Within one-shot HSE06 on r²SCAN+rVV10 orbitals and geometries, a free-standing (001) film of 6 cation layers cut from polar orthorhombic (Pca21) ZrO2 (polar axis c, 1×2 cell, with 2 × (OH⁻ added on the positive face and H⁺ added on the negative face), doped with 1 Sn for Zr per 53 Å² cell, dopants in the outermost cation layer at the polarization's positive face) (remark: the same calculation in r2SCAN+rVV10 missed its lab check) is found to have a segregation energy from the film's middle (negative if favorable) of -0.487 eV per Sn.